orthorhombic PtNiGeSi in #25, at a pressure of 7.5 GPa by DFT (r2SCAN) => volume 13 Å³ per atom